alpha-quartz SiO2 (P3221), B on Si's site next to Mg on Si's site, charge -2, spin 1/2, about C1 symmetry, nucleus: O with 1 B at 1.46 Å and 1 Si at 1.59 Å, 2.31 Å from the atom with the most spin
functional: HSE06
¹⁷O HFC principal value Aii (lowest in magnitude): 5.89 MHz
intermediate-magnitude principal value of the ¹⁷O hyperfine tensor: 6.35 MHz
largest-magnitude principal value of the ¹⁷O hyperfine tensor: -23.6 MHz
core spin-polarisation contribution to A_iso(¹⁷O): 8.01 MHz

monoclinic HfO2 (P21/c), O vacancy paired with a substitutional Al impurity at the Hf site, charge 0, spin 1/2, on the O site with 3 Hf at a mean 2.08 Å, about C1 symmetry, nucleus: O with 3 Hf at 2.05 to 2.13 Å, 4.51 Å from the atom with the most spin
functional: HSE06
¹⁷O HFC principal value Aii (lowest in magnitude): -8.07 MHz
intermediate-magnitude principal value of the ¹⁷O hyperfine tensor: -8.40 MHz
largest-magnitude principal value of the ¹⁷O hyperfine tensor: -20.6 MHz
core spin-polarisation contribution to A_iso(¹⁷O): 2.91 MHz

alpha-Al2O3 (R-3c), Ge on Al's site next to a vacancy of O, charge -2, spin 1/2, about C1 symmetry, nucleus: O with 3 Al at 1.76 to 1.83 Å, 2.64 Å from the atom with the most spin
functional: HSE06
¹⁷O HFC principal value Aii (lowest in magnitude): -47.3 MHz
intermediate-magnitude principal value of the ¹⁷O hyperfine tensor: -47.4 MHz
largest-magnitude principal value of the ¹⁷O hyperfine tensor: -71.2 MHz
core spin-polarisation contribution to A_iso(¹⁷O): 5.61 MHz

bixbyite In2O3 (Ia-3), Mg on In's site next to a vacancy of In, charge 0, spin 1, on the In site with 6 O at a mean 2.18 Å and the In site with 6 O at a mean 2.19 Å, about C1 symmetry, nucleus: O with 1 O at 1.21 Å, with the most spin
functional: HSE06
¹⁷O HFC principal value Aii (lowest in magnitude): 49.3 MHz
intermediate-magnitude principal value of the ¹⁷O hyperfine tensor: -84.9 MHz
largest-magnitude principal value of the ¹⁷O hyperfine tensor: -86.7 MHz
core spin-polarisation contribution to A_iso(¹⁷O): 73.0 MHz

InGaZnO4 (P2/m), W on In's site next to a vacancy of Ga, Ga and Zn ordered in rows, charge +2, spin 1, on the In site with 6 O at a mean 2.19 Å, about C1 symmetry, nucleus: O with 2 Ga at 1.89 to 2.17 Å and 2 Zn at 1.98 to 1.99 Å, 4.27 Å from the atom with the most spin
functional: HSE06
¹⁷O HFC principal value Aii (lowest in magnitude): -4.14 MHz
intermediate-magnitude principal value of the ¹⁷O hyperfine tensor: -4.18 MHz
largest-magnitude principal value of the ¹⁷O hyperfine tensor: -22.9 MHz
core spin-polarisation contribution to A_iso(¹⁷O): 5.15 MHz

ordered Hf0.5Zr0.5O2 (Pc), substitutional Al impurity at the Zr site, polar orthorhombic phase, Hf and Zr in alternate (001) planes, charge +1, spin 1, about C1 symmetry, nucleus: O with 2 Hf at 2.02 to 2.21 Å and 1 Zr at 2.15 Å, 2.65 Å from the atom with the most spin
functional: HSE06
remark: a lower, rearranged state exists
¹⁷O HFC principal value Aii (lowest in magnitude): 0.14 MHz
intermediate-magnitude principal value of the ¹⁷O hyperfine tensor: 0.47 MHz
largest-magnitude principal value of the ¹⁷O hyperfine tensor: -14.9 MHz
core spin-polarisation contribution to A_iso(¹⁷O): 4.29 MHz

monoclinic ZrO2 (P21/c), C on O's site, charge +2, spin 1, on the O site with 3 Zr at a mean 2.09 Å, about C1 symmetry, nucleus: O with 4 Zr at 2.13 to 2.32 Å, 2.58 Å from the atom with the most spin
functional: HSE06
remark: this charge is never the stable one; the ground state is unsure
¹⁷O HFC principal value Aii (lowest in magnitude): -8.21 MHz
intermediate-magnitude principal value of the ¹⁷O hyperfine tensor: -8.37 MHz
largest-magnitude principal value of the ¹⁷O hyperfine tensor: -16.9 MHz
core spin-polarisation contribution to A_iso(¹⁷O): 1.95 MHz

HfSiO4 (I41/amd), interstitial H, charge 0, spin 1/2, about C2 symmetry, nucleus: O with 1 Si at 1.64 Å and 2 Hf at 2.12 to 2.29 Å, 1.92 Å from the atom with the most spin, mean of 2 alike
functional: HSE06
remark: this charge is never the stable one
¹⁷O HFC principal value Aii (lowest in magnitude): -32.7 MHz
intermediate-magnitude principal value of the ¹⁷O hyperfine tensor: -33.4 MHz
largest-magnitude principal value of the ¹⁷O hyperfine tensor: -92.7 MHz
core spin-polarisation contribution to A_iso(¹⁷O): 16.0 MHz

wurtzite ZnO (P63mc), Pt on Zn's site, charge +2, spin 1, about C3v symmetry, nucleus: O with 1 Pt at 2.03 Å and 3 Zn at 2.05 Å, 2.03 Å from the atom with the most spin
functional: HSE06
remark: the ground state is unsure
¹⁷O HFC principal value Aii (lowest in magnitude): 0.94 MHz
intermediate-magnitude principal value of the ¹⁷O hyperfine tensor: -3.46 MHz
largest-magnitude principal value of the ¹⁷O hyperfine tensor: -3.46 MHz
core spin-polarisation contribution to A_iso(¹⁷O): 0.92 MHz